DFT results

TcCuO₄ (Fd-3m) | r²SCAN+U | volumetric mass density: 4.70 g/cm3 | energy relative to the most stable decomposition products: 44 meV/atom
Mo₂Ga₃S₇ (P-6) | r²SCAN | volumetric mass density: 3.97 g/cm3 | energy relative to the most stable decomposition products: 8 meV/atom | crystal binding energy relative to isolated atoms: 4.24 eV/atom
RuSc₃C₄ (Immm) | r²SCAN | volumetric mass density: 5.12 g/cm3 | energy relative to the most stable decomposition products: -93 meV/atom | crystal binding energy relative to isolated atoms: 6.69 eV/atom | density of states at the Fermi energy: 0.32 per eV per atom
SnMgLi₂Se₄ (Pmn2₁) | r²SCAN+rVV10 | volumetric mass density: 3.87 g/cm3 | energy relative to the most stable decomposition products: -8 meV/atom | crystal binding energy relative to isolated atoms: 3.50 eV/atom; vs experimental value: SnMgLi2Se4 (orthorhombic): density 3.867 g/cm³ (calculated from X-ray cell)
Ti4Nb4W4Tl3 (I4/mmm) | r²SCAN | volumetric mass density: 11.49 g/cm3 | crystal binding energy relative to isolated atoms: 5.49 eV/atom | density of states at the Fermi energy: 0.738 per eV per atom
Cu₂Mg₃ (P4₁32) | LDA | volumetric mass density: 4.27 g/cm3 | energy relative to the most stable decomposition products: 67 meV/atom | density of states at the Fermi energy: 0.28 per eV per atom
TaRuO₄ (Cmmm) | r²SCAN | volumetric mass density: 8.47 g/cm3 | energy relative to the most stable decomposition products: 114 meV/atom | crystal binding energy relative to isolated atoms: 6.41 eV/atom | density of states at the Fermi energy: 0.28 per eV per atom
Fe2Co2GaTe (P-6) | r²SCAN | volumetric mass density: 7.39 g/cm3 | crystal binding energy relative to isolated atoms: 3.95 eV/atom | density of states at the Fermi energy: 0.297 per eV per atom
Ga₂Bi₅O₁₂ (C2/m) | r²SCAN | volumetric mass density: 8.91 g/cm3 | energy relative to the most stable decomposition products: 61 meV/atom | crystal binding energy relative to isolated atoms: 4.05 eV/atom | density of states at the Fermi energy: 0.33 per eV per atom
YCuSe2 (P3m1) | r²SCAN | volumetric mass density: 5.58 g/cm3 | crystal binding energy relative to isolated atoms: 4.70 eV/atom; vs experimental value: YCuSe2 (trigonal, P-3): density 5.57 g/cm³ (X-ray)
Ti13Mo4Pt15N6 (Pm-3m) | r²SCAN | volumetric mass density: 12.96 g/cm3 | crystal binding energy relative to isolated atoms: 6.19 eV/atom | density of states at the Fermi energy: 0.519 per eV per atom
GaSeI (I4₁/a) | r²SCAN | volumetric mass density: 4.30 g/cm3 | energy relative to the most stable decomposition products: -37 meV/atom | crystal binding energy relative to isolated atoms: 2.89 eV/atom; vs experimental value: GaSeI (phase not stated): density 4.23 g/cm³
WTaN₂ (R-3m) | r²SCAN | volumetric mass density: 13.57 g/cm3 | energy relative to the most stable decomposition products: 228 meV/atom | crystal binding energy relative to isolated atoms: 7.08 eV/atom | density of states at the Fermi energy: 0.39 per eV per atom
ordered Sr₀.₅Ca₀.₅Rh₂ (P-3m1) | r²SCAN | volumetric mass density: 8.18 g/cm3 | energy relative to the most stable decomposition products: 11 meV/atom | crystal binding energy relative to isolated atoms: 4.62 eV/atom | density of states at the Fermi energy: 0.67 per eV per atom
CuLiNa₁₄Si₁₆O₁₆N₁₆ (P1), spin-paired calculation | r²SCAN | volumetric mass density: 2.98 g/cm3 | crystal binding energy relative to isolated atoms: 5.26 eV/atom
Sn7Ge3O20 (Cmmm) | r²SCAN | volumetric mass density: 6.74 g/cm3 | energy relative to the most stable decomposition products: 28 meV/atom | crystal binding energy relative to isolated atoms: 4.83 eV/atom
Ca₄SiS₂ (Cmcm) | r²SCAN | volumetric mass density: 2.27 g/cm3 | energy relative to the most stable decomposition products: 119 meV/atom | crystal binding energy relative to isolated atoms: 4.22 eV/atom
Ac6WO12 (R-3) | r²SCAN | volumetric mass density: 8.62 g/cm3 | energy relative to the most stable decomposition products: 11 meV/atom | crystal binding energy relative to isolated atoms: 6.76 eV/atom
Cu₂SiTe₃ (Cc) | r²SCAN+rVV10 | volumetric mass density: 5.82 g/cm3 | energy relative to the most stable decomposition products: 21 meV/atom | crystal binding energy relative to isolated atoms: 3.52 eV/atom; vs experimental value: Cu2SiTe3 (phase not stated): density 5.47 g/cm³
Ti2C (R-3m) | r²SCAN | volumetric mass density: 4.52 g/cm3 | energy relative to the most stable decomposition products: 20 meV/atom | crystal binding energy relative to isolated atoms: 6.39 eV/atom | density of states at the Fermi energy: 0.67 per eV per atom
NiSi (Immm) | r²SCAN | volumetric mass density: 5.76 g/cm3 | crystal binding energy relative to isolated atoms: 5.08 eV/atom | density of states at the Fermi energy: 0.363 per eV per atom; vs experimental value: NiSi (Pnma): density 5.92 g/cm³
full-Heusler TiRu₂Si | r²SCAN | volumetric mass density: 8.72 g/cm3 | energy relative to the most stable decomposition products: -141 meV/atom | crystal binding energy relative to isolated atoms: 6.45 eV/atom
ZnSnBrF3 (R3m) | r²SCAN+rVV10 | volumetric mass density: 3.79 g/cm3 | crystal binding energy relative to isolated atoms: 3.60 eV/atom
Al₂Pt₂Mg (I4/mmm) | GGA-PBEsol | volumetric mass density: 10.19 g/cm3 | energy relative to the most stable decomposition products: 78 meV/atom | density of states at the Fermi energy: 0.29 per eV per atom
Ga₂Ir₅Ca₂ (R-3m) | r²SCAN | volumetric mass density: 12.56 g/cm3 | energy relative to the most stable decomposition products: 15 meV/atom | crystal binding energy relative to isolated atoms: 5.62 eV/atom | density of states at the Fermi energy: 0.52 per eV per atom
RbScO2 (P63/mmc) | r²SCAN+rVV10 | volumetric mass density: 4.67 g/cm3 | energy relative to the most stable decomposition products: -48 meV/atom | crystal binding energy relative to isolated atoms: 5.69 eV/atom
CrVTi₂BC₃ (Cmcm) | r²SCAN | volumetric mass density: 5.43 g/cm3 | energy relative to the most stable decomposition products: 29 meV/atom | crystal binding energy relative to isolated atoms: 6.55 eV/atom | density of states at the Fermi energy: 0.29 per eV per atom
Pd₂MnBa₂ (P-3m1) | r²SCAN+rVV10 | volumetric mass density: 5.55 g/cm3 | energy relative to the most stable decomposition products: 53 meV/atom | crystal binding energy relative to isolated atoms: 3.78 eV/atom | density of states at the Fermi energy: 0.38 per eV per atom
AlNi₅Se (P4/mmm) | r²SCAN | volumetric mass density: 7.78 g/cm3 | energy relative to the most stable decomposition products: 198 meV/atom | crystal binding energy relative to isolated atoms: 4.37 eV/atom | density of states at the Fermi energy: 0.80 per eV per atom
Ta₂NaN₃ (P6₃/mmc) | r²SCAN | volumetric mass density: 10.38 g/cm3 | energy relative to the most stable decomposition products: 166 meV/atom | crystal binding energy relative to isolated atoms: 6.26 eV/atom | density of states at the Fermi energy: 0.41 per eV per atom
Ba15Cu8CdW8O48 (P-4m2) | r²SCAN+U | volumetric mass density: 7.60 g/cm3 | energy relative to the most stable decomposition products: 29 meV/atom
In₄Zr₉C₆ (R-3m) | r²SCAN | volumetric mass density: 6.97 g/cm3 | energy relative to the most stable decomposition products: 62 meV/atom | crystal binding energy relative to isolated atoms: 6.40 eV/atom | density of states at the Fermi energy: 0.26 per eV per atom